Calculated properties

With DFT (r2SCAN), we obtain for the asymmetric 104° (2 -3 5)/(-1 0 -1) GB in MnP-type NiSi with interstitial C (site ranked 104 of 147 from the most stable by a learned potential, 0.79 solute atoms per nm²) (remark: not checked against measurements; may depend on the cell's size) a segregation energy ΔE_seg from the energetically preferred site in bulk NiSi (negative = attractive) of 0.01 eV.